Computed values

Calculations on orthorhombic Co3Ga2Ge [Cmmm] with r²SCAN (remark: doubtful: two programs disagree under PBEsol) yield a maximum first-shell bond length around cobalt of 2.972 Å.
With HSE03, we obtain for monoclinic RhPt5 [C2/m] a calculated VBM–CBM gap of 0.0 eV.
With r²SCAN, we obtain for monoclinic NiCu3 [C2/m] (remark: doubtful) an atomic volume of 11 Å^3/atom.
With BEEF-vdW, we obtain for trigonal SnHfSSe3 [P3m1] an atomic volume of 28 Å^3/atom.
Calculations on tetragonal K2CdSnO4 [I-4] with GGA-PBEsol yield an E_f of -1.5 eV atom⁻¹.
With r2SCAN+D3(BJ)-ATM, we obtain for rhombohedral ZnMg3S3Se [R3m] a mean clamped-ion dielectric constant of 4.288, a long-wavelength index of refraction (isotropic average) of 2.071 and an extraordinary minus ordinary refractive index of -0.027.
Calculations on orthorhombic YNbO4 [Cmmm] with SCAN+rVV10 yield a harmonic mean of the directional hole effective masses of 2.210 m0.
Calculations on monoclinic LuNbO4 [C2/m] with GGA-PBEsol yield a mean clamped-ion dielectric constant of 4.395 and a long-wavelength index of refraction (isotropic average) of 2.096.
Calculations on Y2N [R-3m] with r²SCAN yield a theoretical density of 5.030 g/cm^3, a mean nearest-neighbour (NN) spacing of 2.427 Å, a lattice parameter a of 3.511 Å, a cell length c of 35.58 Å and a mean distance between the yttrium site and the 3 closest atoms of 2.427 Å.
Calculations on hexagonal YSH [P6_3/mmc] (ε_biax = +2% in the (11-20) plane) with PET-OMat-S (machine-learned potential) yield a frequency of the lowest Γ-point optical mode (negative values denote imaginary frequencies) of 109.3 cm-1.
Calculations on MgHg3RhNi [C2/m] (at 4 GPa) with HSE06 yield a calculated VBM–CBM gap of 0.0 eV.
Calculations on monoclinic Gd2La2ON3 [Pm] with GGA-PBEsol yield a mean bond length at the O site for 6-fold coordination of 2.545 Å and a mean bond length at the N site for 6-fold coordination of 2.521 Å.
With LDA, we obtain for tetragonal RbMg4P2As [P4/mmm] (under uniaxial strain of +1.2% in the [100] direction) an E_strain of 0.908 meV per atom and a uniaxial stress σ (positive in tension) of 1.043 GPa.
With GGA-PBEsol, we obtain for Ti2CuGe [P4/mmm] (+0.5% biaxial strain in the (001) plane) a DOS within ~0.2 eV of E_F of 1.002 states/eV per atom, an avg. Fermi velocity v_F of 2.608 10⁵ m/s, an E_strain of 0.299 meV per atom and a mean biaxial stress (tension positive) of 0.581 GPa.
Calculations on La3In2Ga [P-3m1] with MACE-MPA-0 (machine-learned potential) (remark: without LO-TO splitting) yield a highest phonon wavenumber at q = 0 (without LO–TO splitting) of 126 cm-1.
Calculations on TiO2(B) (sheared by +0.75% between the [001] and [010] axes) with HSE06+BSE yield an E_B of the lowest-lying direct exciton of 0.536 eV, an E_opt (first bright exciton) of 4.031 eV and a real part of the complex refractive index at 589 nm with excitonic effects of 2.455. In experiments on unstrained TiO2 (anatase, I41/amd), the refractive index is 2.5612 (at 589.3 nm). In experiments on unstrained TiO2 (rutile, P42/mnm), the exciton binding energy is 4 meV.
With HSE06, we obtain for orthorhombic GaAl2Sb3 [Immm] (remark: without LO-TO splitting) a highest phonon wavenumber at q = 0 (without LO–TO splitting) of 233 cm-1.
Calculations on β-TeO3 (under uniaxial strain of +3% in the [0001] direction) with r2SCAN+D3(BJ) (remark: without LO-TO splitting) yield a highest phonon wavenumber at q = 0 (without LO–TO splitting) of 833 cm-1.
With r²SCAN, we obtain for tetragonal MgZnTe2 [P-4m2] (under uniaxial strain of +2.4% in the [001] direction) a lattice parameter a of 4.392 Å, a cell length c of 6.489 Å, a theoretical density of 4.575 g/cm^3, a mean nearest-neighbour (NN) spacing of 2.703 Å, a shortest bond length from Te to its first coordination sphere of 2.675 Å and a maximum first-shell bond length around tellurium of 2.788 Å.
Calculations on monoclinic CdZn3Se3Te [Cm] (under uniaxial strain of -3% in the [001] direction) with MACE-MPA-0 (machine-learned potential) yield a frequency of the lowest Γ-point optical mode (negative values denote imaginary frequencies) of 29.94 cm-1.
With GGA-PBEsol, we obtain for rhombohedral ScGa2AlN4 [R-3m] an atomic volume of 10 Å^3/atom.
With PBEsol on HSE06 bands + spin-orbit coupling, we obtain for tetragonal MgZnSe2 [P-4m2] an orientation-averaged electron mobility at 300 K of 441.3 cm2/V·s, a μ_e in the basal plane at 300 K of 442.6 cm2/V·s, an electron mobility along the c axis at 300 K of 438.6 cm2/V·s, a directionally averaged hole mobility at 300 K of 30.46 cm2/V·s, a hole mobility perpendicular to the c axis at 300 K of 30.98 cm2/V·s and a μ_h,c (300 K) of 29.41 cm2/V·s.
With r²SCAN, we obtain for triclinic ZnInGaS3Te [P1] an E_f of -0.8 eV atom⁻¹.
With rVV10, we obtain for monoclinic Ga2Se3S2 [Cm] (remark: doubtful: the cell and its end members may not have kept one structure) an alloy formation enthalpy from the C2/m parent compounds Ga2Se5 and Ga2S5 of 31.10 meV per atom.
Calculations on trigonal WHfSe3Te [P3m1] with r2SCAN+rVV10 yield a frequency of the lowest Γ-point optical mode (negative values denote imaginary frequencies) of 12.43 cm-1.
With r²SCAN, we obtain for hexagonal GaBr2I [P6_3/mmc] (ε_biax = -0.5% in the (11-20) plane) a lattice parameter a of 4.678 Å, a cell length c of 17.16 Å, a theoretical density of 3.609 g/cm^3, a mean nearest-neighbour (NN) spacing of 2.826 Å, a shortest bond length from Ga to its first coordination sphere of 3.129 Å and a maximum first-shell bond length around gallium of 3.133 Å.
With GAM, we obtain for cubic VPt3 [Pm-3m] (under uniaxial strain of -1.5% in the [001] direction) (remark: without LO-TO splitting) a highest phonon wavenumber at q = 0 (without LO–TO splitting) of 213 cm-1.
Calculations on monoclinic BeZnCd4Te6 [Cm] with PET-OMAD-S (machine-learned potential) yield an atomic volume of 31 Å^3/atom.
Calculations on MgGa2SiN4 [I-42m] with GGA-PBEsol yield an E_f of -0.9 eV atom⁻¹.
Calculations on cubic La3SnO [Pm-3m] ((001) plane strained biaxially by +1.6%, remaining dimensions unchanged) with GGA-PBEsol yield a frequency of the lowest Γ-point optical mode (negative values denote imaginary frequencies) of 89.79 cm-1.
Calculations on LaPt2Cd2 [I4/mmm] with rev-vdW-DF2 (remark: doubtful: it includes the strain energy of another functional's geometry) yield an E_f of -0.7 eV atom⁻¹.
With GGA-PBEsol, we obtain for CaMn2Sn2 [I4/mmm] a DOS within ~0.2 eV of E_F of 0.601 states/eV per atom and a largest on-site spin moment of 3.343 μB.